NiSi2 (Fm-3m), free-standing 0.62 nm thick (111) film, 6 atomic layers, both faces Si-terminated and cut 0.78 Å above the next Ni layer, with 8 F atoms/nm² adsorbed in an ordered layer on the top face by PBEsol on rescaled r2SCAN geometries (remark: this method missed its lab check on elements' work functions) => (Φ_top + Φ_bottom)/2 5.99 eV
Cu(111) slab, initially bare, with F surface coverage of 4.6 atoms per square nanometre, 0.66 nm² cell by r2SCAN+rVV10 (remark: this method missed its lab check on level shifts) => work function 5.66 eV, work-function difference, modified minus unmodified surface 0.71 eV
an adlayer of RuCp on Ru(10-11), 0.93 nm² cell by rev-vdW-DF2 => WF at 4.3 per nm² 3.77 eV, average Bader charge per adsorbate at a coverage of 4.3 nm⁻² -0.04 e
pseudomorphic Ti film on W(110), 3 monolayers by r2SCAN+rVV10 => work function 4.16 eV, shortest distance between the first layer and substrate W atoms 2.76 Å, top-layer spin magnetic moment per atom (Hirshfeld, absolute value) 1.55 Bohr magnetons, top-layer d-band center, ε_d − E_F 1.37 eV